DFT results

With Boltzmann equation in r2SCAN, we obtain for defect chalcopyrite ZnGa2S4 [I-4, No. 82] a fraction of the phonon thermal conductivity carried by interband tunneling at 300 K (r2SCAN BTE) of 0.45 %, a max-to-min anisotropy ratio of the phonon thermal conductivity at 300 K from r²SCAN BTE calculations of 1.34, a lowest principal lattice thermal conductivity at 300 K from the phonon Boltzmann equation with r2SCAN force constants of 13.70 W m-1 K-1, an average relative linewidth ⟨Γ/ω⟩ at 300 K from the r2SCAN phonon Boltzmann equation of 0.85 % and an isotropic average of the lattice thermal conductivity at 300 K at the r2SCAN level of 15.2 W m-1 K-1.
Calculations on Cu2SiSeS2 [Imm2] with Boltzmann equation in r2SCAN yield a fraction of the phonon thermal conductivity carried by interband tunneling at 300 K (r2SCAN BTE) of 2.03 %, a max-to-min anisotropy ratio of the phonon thermal conductivity at 300 K from r²SCAN BTE calculations of 1.52, a lowest principal lattice thermal conductivity at 300 K from the phonon Boltzmann equation with r2SCAN force constants of 4.06 W m-1 K-1, a r2SCAN average phonon linewidth-to-frequency ratio at 300 K of 3.2 % and an isotropic average of the lattice thermal conductivity at 300 K at the r2SCAN level of 4.92 W m-1 K-1.
With Boltzmann equation in r2SCAN, we obtain for Na2MgSiO4 [Pc, No. 7] a fraction of the phonon thermal conductivity carried by interband tunneling at 300 K (r2SCAN BTE) of 8.34 %, a max-to-min anisotropy ratio of the phonon thermal conductivity at 300 K from r²SCAN BTE calculations of 1.48, a lowest principal lattice thermal conductivity at 300 K from the phonon Boltzmann equation with r2SCAN force constants of 5.00 W m-1 K-1, an average relative linewidth ⟨Γ/ω⟩ at 300 K from the r2SCAN phonon Boltzmann equation of 2.20 % and a directionally averaged lattice thermal conductivity κ_L at 300 K from the r2SCAN phonon BTE of 6.03 W m-1 K-1.
With Boltzmann equation in r2SCAN, we obtain for Li2CN2 [I4/mmm, No. 139] a fraction of the phonon thermal conductivity carried by interband tunneling at 300 K (r2SCAN BTE) of 1.66 %, a max-to-min anisotropy ratio of the phonon thermal conductivity at 300 K from r²SCAN BTE calculations of 1.19, a lowest principal lattice thermal conductivity at 300 K from the phonon Boltzmann equation with r2SCAN force constants of 13.67 W m-1 K-1, an average relative linewidth ⟨Γ/ω⟩ at 300 K from the r2SCAN phonon Boltzmann equation of 1.74 %, a directionally averaged lattice thermal conductivity κ_L at 300 K from the r2SCAN phonon BTE of 15.39 W m-1 K-1 and a r2SCAN orientationally averaged lattice thermal conductivity κ_lat for 20 nm grains at 300 K of 7 W m-1 K-1.
With Boltzmann equation in r2SCAN, we obtain for chalcopyrite BeGeAs2 a fraction of the phonon thermal conductivity carried by interband tunneling at 300 K (r2SCAN BTE) of 0.30 %, a max-to-min anisotropy ratio of the phonon thermal conductivity at 300 K from r²SCAN BTE calculations of 1.02, a lowest principal lattice thermal conductivity at 300 K from the phonon Boltzmann equation with r2SCAN force constants of 45.25 W m-1 K-1, an average relative linewidth ⟨Γ/ω⟩ at 300 K from the r2SCAN phonon Boltzmann equation of 0.24 % and an isotropic average of the lattice thermal conductivity at 300 K at the r2SCAN level of 45.99 W m-1 K-1.
With Boltzmann equation in r2SCAN+rVV10, we obtain for ZrSnO3 [R-3, No. 148] a fraction of the phonon thermal conductivity carried by interband tunneling at 300 K (r2SCAN BTE) of 1.83 %, an average relative linewidth ⟨Γ/ω⟩ at 300 K from the r2SCAN phonon Boltzmann equation of 2.10 % and an average κ_lat (r2SCAN+vdW, 300 K) of 11.0 W m-1 K-1.
Calculations on SrGeTeO6 [P312, No. 149] with Boltzmann equation in r2SCAN yield a fraction of the phonon thermal conductivity carried by interband tunneling at 300 K (r2SCAN BTE) of 2.02 %, a max-to-min anisotropy ratio of the phonon thermal conductivity at 300 K from r²SCAN BTE calculations of 2.16, a lowest principal lattice thermal conductivity at 300 K from the phonon Boltzmann equation with r2SCAN force constants of 5.68 W m-1 K-1, a r2SCAN average phonon linewidth-to-frequency ratio at 300 K of 1.1 % and an isotropic average of the lattice thermal conductivity at 300 K at the r2SCAN level of 10.09 W m-1 K-1.
Calculations on AgMg2AlTe4 [I-42m] with Boltzmann equation in r2SCAN yield a fraction of the phonon thermal conductivity carried by interband tunneling at 300 K (r2SCAN BTE) of 2.48 %, a max-to-min anisotropy ratio of the phonon thermal conductivity at 300 K from r²SCAN BTE calculations of 1.02, a lowest principal lattice thermal conductivity at 300 K from the phonon Boltzmann equation with r2SCAN force constants of 2.85 W m-1 K-1, an average relative linewidth ⟨Γ/ω⟩ at 300 K from the r2SCAN phonon Boltzmann equation of 1.52 % and an isotropic average of the lattice thermal conductivity at 300 K at the r2SCAN level of 2.87 W m-1 K-1.
Calculations on scheelite-type CaMoO4 with Boltzmann equation in r2SCAN yield a fraction of the phonon thermal conductivity carried by interband tunneling at 300 K (r2SCAN BTE) of 10.85 %, a max-to-min anisotropy ratio of the phonon thermal conductivity at 300 K from r²SCAN BTE calculations of 1.09, a lowest principal lattice thermal conductivity at 300 K from the phonon Boltzmann equation with r2SCAN force constants of 3.31 W m-1 K-1, an average relative linewidth ⟨Γ/ω⟩ at 300 K from the r2SCAN phonon Boltzmann equation of 2.42 % and an isotropic average of the lattice thermal conductivity at 300 K at the r2SCAN level of 3.5 W m-1 K-1. Experimentally, CaMoO4 (I41/a) has a thermal conductivity of 0.04 W/(cm K) (scheelite, single crystal).
Calculations on wurtzite-derived MgGeN2 with Boltzmann equation in r2SCAN yield a fraction of the phonon thermal conductivity carried by interband tunneling at 300 K (r2SCAN BTE) of 0.40 %, a max-to-min anisotropy ratio of the phonon thermal conductivity at 300 K from r²SCAN BTE calculations of 1.08, a lowest principal lattice thermal conductivity at 300 K from the phonon Boltzmann equation with r2SCAN force constants of 62.53 W m-1 K-1, an average relative linewidth ⟨Γ/ω⟩ at 300 K from the r2SCAN phonon Boltzmann equation of 0.41 %, a directionally averaged lattice thermal conductivity κ_L at 300 K from the r2SCAN phonon BTE of 65.42 W m-1 K-1 and a r2SCAN orientationally averaged lattice thermal conductivity κ_lat for 20 nm grains at 300 K of 10.1 W m-1 K-1.
Calculations on Ca4HfN4 [P-1] with Boltzmann equation in r2SCAN yield a fraction of the phonon thermal conductivity carried by interband tunneling at 300 K (r2SCAN BTE) of 5.54 %, a max-to-min anisotropy ratio of the phonon thermal conductivity at 300 K from r²SCAN BTE calculations of 1.31, a lowest principal lattice thermal conductivity at 300 K from the phonon Boltzmann equation with r2SCAN force constants of 5.89 W m-1 K-1, an average relative linewidth ⟨Γ/ω⟩ at 300 K from the r2SCAN phonon Boltzmann equation of 1.71 %, a directionally averaged lattice thermal conductivity κ_L at 300 K from the r2SCAN phonon BTE of 6.85 W m-1 K-1 and a r2SCAN orientationally averaged lattice thermal conductivity κ_lat for 20 nm grains at 300 K of 2.58 W m-1 K-1.
Calculations on ordered Mg0.25Zn0.75Se [I-42m, No. 121] with Boltzmann equation in r2SCAN yield a fraction of the phonon thermal conductivity carried by interband tunneling at 300 K (r2SCAN BTE) of 1.03 %, a max-to-min anisotropy ratio of the phonon thermal conductivity at 300 K from r²SCAN BTE calculations of 1.00, a lowest principal lattice thermal conductivity at 300 K from the phonon Boltzmann equation with r2SCAN force constants of 12.88 W m-1 K-1, an average relative linewidth ⟨Γ/ω⟩ at 300 K from the r2SCAN phonon Boltzmann equation of 0.85 % and an isotropic average of the lattice thermal conductivity at 300 K at the r2SCAN level of 12.9 W m-1 K-1.
With Boltzmann equation in r2SCAN, we obtain for K2PbIn2O6 [C2/m, No. 12] a fraction of the phonon thermal conductivity carried by interband tunneling at 300 K (r2SCAN BTE) of 6.34 %, a max-to-min anisotropy ratio of the phonon thermal conductivity at 300 K from r²SCAN BTE calculations of 2.84, a lowest principal lattice thermal conductivity at 300 K from the phonon Boltzmann equation with r2SCAN force constants of 2.14 W m-1 K-1, an average relative linewidth ⟨Γ/ω⟩ at 300 K from the r2SCAN phonon Boltzmann equation of 2.29 % and an isotropic average of the lattice thermal conductivity at 300 K at the r2SCAN level of 4.67 W m-1 K-1.
With Boltzmann equation in r2SCAN+rVV10, we obtain for Ba2In2Se5 [Pbca, No. 61] a fraction of the phonon thermal conductivity carried by interband tunneling at 300 K (r2SCAN BTE) of 23.26 % and an average relative linewidth ⟨Γ/ω⟩ at 300 K from the r2SCAN phonon Boltzmann equation of 1.81 %.
Calculations on BaSb2O6 [P-31m, No. 162] with Boltzmann equation in r2SCAN yield a fraction of the phonon thermal conductivity carried by interband tunneling at 300 K (r2SCAN BTE) of 2.27 %, a max-to-min anisotropy ratio of the phonon thermal conductivity at 300 K from r²SCAN BTE calculations of 2.70, a lowest principal lattice thermal conductivity at 300 K from the phonon Boltzmann equation with r2SCAN force constants of 3.94 W m-1 K-1, an average relative linewidth ⟨Γ/ω⟩ at 300 K from the r2SCAN phonon Boltzmann equation of 0.92 % and an isotropic average of the lattice thermal conductivity at 300 K at the r2SCAN level of 8.41 W m-1 K-1.
Calculations on Li2BeSiO4 [Pc] with Boltzmann equation in r2SCAN yield a fraction of the phonon thermal conductivity carried by interband tunneling at 300 K (r2SCAN BTE) of 2.00 %, a max-to-min anisotropy ratio of the phonon thermal conductivity at 300 K from r²SCAN BTE calculations of 1.10, a lattice thermal conductivity along the least conductive direction at 300 K (r2SCAN) of 25.61 W m-1 K-1, an average relative linewidth ⟨Γ/ω⟩ at 300 K from the r2SCAN phonon Boltzmann equation of 0.70 % and a directionally averaged lattice thermal conductivity κ_L at 300 K from the r2SCAN phonon BTE of 27.25 W m-1 K-1.
Calculations on SbS2 [C2/m] with Boltzmann equation in r2SCAN+rVV10 yield a fraction of the phonon thermal conductivity carried by interband tunneling at 300 K (r2SCAN BTE) of 16.26 %, an average relative linewidth ⟨Γ/ω⟩ at 300 K from the r2SCAN phonon Boltzmann equation of 6.67 % and a directionally averaged lattice thermal conductivity κ_L at 300 K from the r2SCAN phonon BTE of 1.78 W m-1 K-1.
Calculations on chalcopyrite MgSiP2 [I-42d] with Boltzmann equation in r2SCAN yield a fraction of the phonon thermal conductivity carried by interband tunneling at 300 K (r2SCAN BTE) of 0.85 %, a max-to-min anisotropy ratio of the phonon thermal conductivity at 300 K from r²SCAN BTE calculations of 1.02, a lowest principal lattice thermal conductivity at 300 K from the phonon Boltzmann equation with r2SCAN force constants of 26.06 W m-1 K-1, an average relative linewidth ⟨Γ/ω⟩ at 300 K from the r2SCAN phonon Boltzmann equation of 0.58 % and a directionally averaged lattice thermal conductivity κ_L at 300 K from the r2SCAN phonon BTE of 26.46 W m-1 K-1.
Calculations on zinc-blende ZnPo with Boltzmann equation in r2SCAN+rVV10 yield a fraction of the phonon thermal conductivity carried by interband tunneling at 300 K (r2SCAN BTE) of 1.00 %, a max-to-min anisotropy ratio of the phonon thermal conductivity at 300 K from r²SCAN BTE calculations of 1.00, a lowest principal lattice thermal conductivity at 300 K from the phonon Boltzmann equation with r2SCAN force constants of 10.98 W m-1 K-1, an average relative linewidth ⟨Γ/ω⟩ at 300 K from the r2SCAN phonon Boltzmann equation of 1.00 % and an average κ_lat (r2SCAN+vdW, 300 K) of 10.98 W m-1 K-1.
Calculations on ordered Y2Se0.5S2.5 [C2/m, No. 12] with Boltzmann equation in r2SCAN yield a fraction of the phonon thermal conductivity carried by interband tunneling at 300 K (r2SCAN BTE) of 3.44 %, a r2SCAN anisotropy ratio (max/min) of the lattice thermal conductivity κ_L at 300 K of 4.45, a lattice thermal conductivity along the least conductive direction at 300 K (r2SCAN) of 1.49 W m-1 K-1, a r2SCAN average phonon linewidth-to-frequency ratio at 300 K of 1.3 % and a directionally averaged lattice thermal conductivity κ_L at 300 K from the r2SCAN phonon BTE of 3.87 W m-1 K-1.
With Boltzmann equation in r2SCAN, we obtain for Bi3ScS6 [R-3, No. 148] a fraction of the phonon thermal conductivity carried by interband tunneling at 300 K (r2SCAN BTE) of 28.36 %, a r2SCAN anisotropy ratio (max/min) of the lattice thermal conductivity κ_L at 300 K of 1.11, a lattice thermal conductivity along the least conductive direction at 300 K (r2SCAN) of 1.08 W m-1 K-1, a r2SCAN average phonon linewidth-to-frequency ratio at 300 K of 6.0 % and a directionally averaged lattice thermal conductivity κ_L at 300 K from the r2SCAN phonon BTE of 1.16 W m-1 K-1.
Calculations on Al2SnO5 [P-1] with Boltzmann equation in r2SCAN yield a fraction of the phonon thermal conductivity carried by interband tunneling at 300 K (r2SCAN BTE) of 5.32 %, an average relative linewidth ⟨Γ/ω⟩ at 300 K from the r2SCAN phonon Boltzmann equation of 1.20 %, a directionally averaged lattice thermal conductivity κ_L at 300 K from the r2SCAN phonon BTE of 10.14 W m-1 K-1 and a r2SCAN orientationally averaged lattice thermal conductivity κ_lat for 20 nm grains at 300 K of 3.17 W m-1 K-1.
Calculations on Sr2Sn [Pnma] with Boltzmann equation in r2SCAN yield a fraction of the phonon thermal conductivity carried by interband tunneling at 300 K (r2SCAN BTE) of 11.88 %, a max-to-min anisotropy ratio of the phonon thermal conductivity at 300 K from r²SCAN BTE calculations of 1.06, a lowest principal lattice thermal conductivity at 300 K from the phonon Boltzmann equation with r2SCAN force constants of 1.02 W m-1 K-1, a r2SCAN average phonon linewidth-to-frequency ratio at 300 K of 2.0 % and an isotropic average of the lattice thermal conductivity at 300 K at the r2SCAN level of 1.06 W m-1 K-1.
Calculations on Ga2GeTe [I-42d, No. 122] with Boltzmann equation in r2SCAN+rVV10 yield a fraction of the phonon thermal conductivity carried by interband tunneling at 300 K (r2SCAN BTE) of 1.45 %, a max-to-min anisotropy ratio of the phonon thermal conductivity at 300 K from r²SCAN BTE calculations of 1.16, a lowest principal lattice thermal conductivity at 300 K from the phonon Boltzmann equation with r2SCAN force constants of 9.56 W m-1 K-1, an average relative linewidth ⟨Γ/ω⟩ at 300 K from the r2SCAN phonon Boltzmann equation of 0.90 % and an average κ_lat (r2SCAN+vdW, 300 K) of 10.6 W m-1 K-1.